Simulation summary

1. wurtzite indium nitride, In-site Hf (Hf_In), N_defect = 1e20 cm^-3, charge state +1, free-carrier scattering omitted: HSE06 (partly with r2SCAN force constants) + T-matrix and Boltzmann transport (remark: the same calculation in r2SCAN missed its lab check on dopants that give free carriers; the defect's scattering is probably a little low) average inverse relaxation time for phonon-defect scattering at 0.5 THz 0.0083 ns⁻¹, average inverse relaxation time for phonon-defect scattering at 1 THz 0.13 ns⁻¹, average inverse relaxation time for phonon-defect scattering at 1.5 THz 0.63 ns⁻¹, average inverse relaxation time for phonon-defect scattering at 2 THz 1.9 ns⁻¹, average inverse relaxation time for phonon-defect scattering at 3 THz 6.9 ns⁻¹, average inverse relaxation time for phonon-defect scattering at 4 THz 5.0 ns⁻¹
2. clean W(110) surface, band of the bend of CH bonded to two C and W (mixed with the C-C stretch of CH bonded to two C and W; the 7th highest in wavenumber of 7 such; 3 modes per cell) at the reacting site after the step aniline → NHPh* + H* (aniline dissociates at a bond to H), in-plane cell area of 1.1 nm²: r2SCAN+rVV10 (remark: the product may have lower forms) share of the assigned vibration in the band 64 %
3. molybdenum monocarbide (MoC) (space group P-6m2), vacancy-assisted Pt migration, on the Mo sublattice, in a pair with one Mo vacancy: optB86b-vdW on r2SCAN geometries (remark: not checked against measurements; activation energies built on it missed their lab check) in-plane migration barrier, (001) plane 3.45 eV, upper bound on the barrier to 3D long-range migration, Em 3.66 eV, highest transition-state energy among the impurity hops, referenced to the ground-state impurity–vacancy complex 3.33 eV
4. C-type yttria, complex of Y-site Ge and an interstitial H atom (Ge_Y–H_i), charge 0, C1 symmetry, local vibrational mode: the 3rd highest of 3, a bend or wag of H across its bond to O: r2SCAN meta-GGA Δω_harm (¹⁶O → ¹⁸O at an O site 1.00 Å from the defect H) -2.5 cm^-1
5. gas-phase ligand exchange B(CH3)3 + Si(CH3)3(N(CH3)2) → B(CH3)2(N(CH3)2) + Si(CH3)4: ωB97M-V//ωB97X-D3(BJ) (remark: not checked against measurements) H(products) − H(reactants) at 298 K -72.2 kJ/mol, ΔGr at 1 bar and 100 °C -64.0 kJ/mol, ΔGr at 1 bar and 200 °C -62.8 kJ/mol, ΔGr at 1 bar and 300 °C -61.7 kJ/mol, ΔGr at 1 bar and 400 °C -60.8 kJ/mol
6. Pca2₁ HfO2 with 6.25% La on cation sites, compensated by vacancies on 1.56% of O sites, (001) layer biaxially strained by 0%, one Hf30La2O63 quasirandom cell, no configurational averaging: r2SCAN+rVV10 volume per cation site 33.78 Å³, ⟨δ_polar⟩ of the anions from fluorite sites 0.277 angstrom, mean of the two in-plane normal stresses (positive in tension) 0.0 GPa
7. 2H-aluminum nitride, complex of Al-site Sc and an interstitial H atom (Sc_Al–H_i), net magnetization 1 μB (q = 0), 0 μB (q = -1): HISS (remark: one charge is never the lowest (negative U); such barriers missed their lab check, and real ones can be far lower) electron capture barrier Eb (classical, CCD, initial charge state q = 0) 1.20 eV, non-radiative electron-capture barrier by Marcus theory, starting from charge state 0 1.51 eV, hole capture barrier Eb (classical, CCD, initial charge state q = -1) 0.59 eV, activation barrier for capture of a hole at charge -1, Marcus model 0.22 eV
8. (001)-oriented SnF4 surface, reaction Sn(acnac)* + F* + Hacnac(g) → Sn(acnac)2* + HF(g) (acnac = 4-iminopent-2-en-2-olate) at a top Sn atom (originally bonded to 6 F), surface area of 1.65 nm² per cell: rev-vdW-DF2//r2SCAN+rVV10 (remark: not checked against measurements) reaction energy ΔE for taking up the ligand -0.36 eV
9. the reaction Ru(dmbd)(CO)3* → Ru(CH3C(CH)C(CH2)CH3)(CO)3* + H* on Ru(0001) precovered with 7.5 CO per nm², 1.59 nm² cell, dmbd: 2,3-dimethylbutadiene: RPBE//rev-vdW-DF2 (remark: the barrier may be too high, as the path starts above the reactants' lowest state; only an estimate, as no saddle converged) ETS − E(gas-phase reactant) 2.31 eV
10. zinc-blende SiGe (space group F-43m), vacancy of Si next to interstitial H, an ordered alloy, net spin 0 μB at charge +1 and 1 μB at charge 0: r2SCAN meta-GGA (remark: one charge would lose its carrier to a band; this method missed its lab check) trap level Et − Ev (0/+) -0.03 eV, trap depth Ec − Et (0/+) 0.80 eV
11. isolated slab with 8 metal-atom layers built from bulk P21/c ZrO2 in the (-101) orientation, H2O uptake: 4 per 35 Å² per face: one-shot HSE06 on r2SCAN+rVV10 orbitals and geometries (remark: not checked against measurements; some molecules are loosely bound and turn easily; sensitive to the arrangement of H; the k-mesh can miss a band edge) depth of the bulk conduction band minimum below the mean vacuum level of the two faces 2.42 eV
12. beta-silicon nitride, interstitial Ir atom (Ir_i), charge 0, spin 1/2, about C1 symmetry, nucleus: N with 3 Si at 1.74 to 1.79 Å and 1 Ir at 2.43 Å, 2.43 Å from the atom with the most spin: HSE06 hybrid DFT Np↑ − Np↓ in the atom's PAW sphere 0.080 electrons